Within PBEsol, FeCoSi (space group Pnma) is found to have an elastic shear modulus of 116 GPa and a Young modulus of 301 GPa.
Within r2SCAN, Y₃MgSn₂ (space group P-4m2) is found to have a ρ of 5.29 g/cm³, an energy relative to competing phases of 83 meV/atom, an E_coh per atom of 4.10 eV atom⁻¹ and a density of states at the Fermi level of 0.55 per eV per atom.
Within r2SCAN, the (10-1) face of Li₄Mn₃Cr(PO₄)₄ (space group Pm) is found to have a surface energy σ of 0.7 J/m².
FePdAu₂ (space group P4/mmm) (double counting: fixed, bands: r2scan, kelvin: 600) was studied in r2SCAN+DMFT at 600 K with a fixed double counting, paramagnetic, where its DMFT gap in the paramagnetic phase equals 0.0 eV, its largest persistent on-site moment along one axis in the paramagnetic DMFT solution equals 2.84 μB and its largest unscreened (instantaneous) local moment along one axis within DMFT equals 2.92 μB.
Within r2SCAN, ZrTiCr₂Ge₂ (space group P4/nmm) is found to have a ρ of 6.58 g/cm³, an energy relative to competing phases of 40 meV/atom, an E_coh per atom of 4.69 eV atom⁻¹ and a density of states at the Fermi level of 0.47 per eV per atom.
Within r2SCAN+rVV10, BiSbS₃ (space group R3m) is found to have an exfoliation energy normalised by in-plane area of 17.6 meV Å⁻², a single-layer E_vac − E_VBM (E_vac − E_F for a metal) of 6.29 eV, a net magnetic moment per unit area of a freestanding monolayer of 0 μB per nm², a calculated ΔE (lowest direct gap − fundamental gap, free-standing 1L) of 0.34 eV and a calculated band gap increase from bulk to freestanding monolayer of 0.34 eV.
Cu9Ta10F60 (space group P-1) was studied in r2SCAN+U, where its bulk modulus B equals 14 GPa.
ZnCoO₂ (space group R3m) was studied in r2SCAN+U, where its total magnetic moment per atom equals 0.0 μB per atom.
InS (space group Pnnm) was studied in r2SCAN, where its total magnetic moment per atom equals 0.0 μB per atom.
Within r2SCAN, YMo₂N₃ (space group P2₁/c) is found to have a volume per atom of 12 A^3/atom.
Within PBEsol, Th₂ZrNbSb₂ (space group Immm) is found to have a volume per atom of 25 A^3/atom.
Within r2SCAN, In2Ge (space group P21/m) is found to have a volume per atom of 28 A^3/atom.
Within r2SCAN+rVV10, Th₂GaAs (space group I4₁/amd) is found to have a total magnetic moment per atom of 0.0 μB per atom.
Within r2SCAN+rVV10, Cs2SnI4 (space group Cmce) is found to have a volume per atom of 51 A^3/atom.
Within r2SCAN, YSc₂Fe₄Ni₂Si₆ (space group I4/mmm) is found to have a bulk modulus B of 139 GPa.
The (110) face of CsRb₂TlAt₄ (space group P4/mmm) was studied in r2SCAN+rVV10, where its E_vac − E_VBM equals 5.0 eV.
CdAl2SnAs4 (space group I-4) was studied in r2SCAN+rVV10, where its bulk modulus B equals 68 GPa.
VCoB4 (space group R-3m) was studied in r2SCAN, where its ΔE_f equals -0.4 eV atom⁻¹.
Within r2SCAN, In₂WN₂ (space group Pmm2) is found to have a volume per atom of 15 A^3/atom.
Ga2AlB3 (space group P-3) was studied in r2SCAN, where its ρ equals 4.53 g/cm³, its energy relative to competing phases equals 164 meV/atom and its density of states at the Fermi level equals 0.20 per eV per atom.
Within r2SCAN+rVV10, BiSc₃O₆ (space group P2₁/c) is found to have a total magnetic moment per atom of 0.0 μB per atom.
Within r2SCAN, FePd₃GaAl₃ (space group R3m) is found to have a bulk modulus B of 158 GPa.
Within r2SCAN, Hf2Mn4Zn3C3 (space group Cmcm) is found to have a ρ of 8.95 g/cm³, an energy relative to competing phases of 89 meV/atom, an E_coh per atom of 4.76 eV atom⁻¹ and a density of states at the Fermi level of 0.14 per eV per atom.
SrAg3GaSe4 (space group Fdd2) was studied in r2SCAN+rVV10, where its ρ equals 6.32 g/cm³, its energy relative to competing phases equals 37 meV/atom and its E_coh per atom equals 3.58 eV atom⁻¹.
Within r2SCAN, the (112) surface of Cs4Sb2IBrCl10 (space group Cmmm) is found to have an electron work function of 5.3 eV.
YSi₅ (space group P-3m1) was studied in r2SCAN, where its ρ equals 3.14 g/cm³, its E_coh per atom equals 4.87 eV atom⁻¹ and its density of states at the Fermi level equals 0.091 per eV per atom.
Within r2SCAN+rVV10, MgCoCuZn₂As₃ (space group R-3m) is found to have a ΔE_f of -0.2 eV atom⁻¹.
Mo4O3(PO4)2 (space group P-1) was studied in r2SCAN+U, where its bulk modulus B equals 134 GPa.
The (112) surface of ZnMnSn2N4 (space group I-4) was studied in r2SCAN+rVV10, where its surface energy σ equals 1.4 J/m².
Within r2SCAN+U+rVV10, VSeF₂ (space group P2₁) is found to have a volume per atom of 16 A^3/atom.
Within r2SCAN+rVV10, CuAl₂SiTe₆ (space group P1) is found to have a total magnetic moment per atom of 0.0 μB per atom.
PdGa₂O₃ (space group C2/m) was studied in r2SCAN, where its ρ equals 7.16 g/cm³, its energy relative to competing phases equals 76 meV/atom, its E_coh per atom equals 4.71 eV atom⁻¹ and its density of states at the Fermi level equals 0.17 per eV per atom.